[r²SCAN] V4WRu (space group Cmmm), -1% biaxial strain in the (001) plane: a-axis length = 4.203 Å, unit cell dimension b = 8.951 Å, c-axis length = 4.287 Å, crystal density = 10.06 g/cm3, average distance from each atom to its closest neighbor = 2.573 Å, smallest first-neighbour distance of tungsten = 2.585 Å